RPBE//rev-vdW-DF2 run on the reaction Hf(N(CH3)2)(NH2)(Cp)* → Hf(NH2)(Cp)* + N(CH3)2* on Hf/N-terminated HfN(100) (remark: this method puts whole depositions too far uphill) finished: reaction energy relative to isolated adsorbed species, without coadsorbate interactions = 0.12 eV